## amorphous InGaZnO4, O atom (bonded to 3 In and 1 Ga; to 2 In and 1 Ga without the defect; 3.98 Å from the defect) at an O vacancy (charge +2; the missing O was bonded to 1 Ga and 2 Zn; nearest metals Zn at 2.2 Å, Ga at 2.5 Å, Zn at 2.8 Å, Ga at 3.1 Å and Ga at 3.5 Å)
LAK on r2SCAN geometries results
remark: such values missed their lab check; a learned potential made the glass
¹⁷O QCC (C_Q): 2.28 MHz